{"formula": "ordered Hg0.4Mg0.6Se0.6Te0.4", "sg": "Cm, No. 8", "xc": "PET-OMat-S (machine-learned potential)", "volume per atom [Å3/atom]": 31}